DFT results

When the (101) surface of SrRuGa in P4/nmm (3.8 Å film) is calculated with DFT-HSE06, the calculated energy band gap is 0.0 eV.